DFT results

crystal, symmetry, method, result
InTi4N2S, "P-6m2, hexagonal", r²SCAN, plasma energy (a) 4.0 eV; plasma energy (c) 2.9 eV
manganese iron boride Mn2FeB2, "P4/mbm, tetragonal", GGA-PBEsol, "plasma energy (carriers by spin, majority) 2.6 eV; states at Fermi level (carriers by spin, majority) 0.45 per eV per atom; electron phonon coupling lambda (carriers by spin, majority) 0.40; transport electron phonon coupling (carriers by spin, majority) 0.43; plasma energy (carriers by spin, minority) 2.7 eV; states at Fermi level (carriers by spin, minority) 0.27 per eV per atom"
intermetallic TaNbMn2, "P4/mmm, tetragonal", r²SCAN, plasma energy (a) 4.9 eV; plasma energy (c) 4.9 eV
intermetallic TaW3, "P2/m, monoclinic", r²SCAN, plasma energy 6.4 eV; root mean square Fermi speed 0.88 ×10⁶ m/s; coupling weighted logarithmic mean phonon energy 18 meV; coupling weighted root mean square phonon energy 20 meV; lambda times mean square phonon energy 65 meV²; phonon energy below which half of lambda lies 20 meV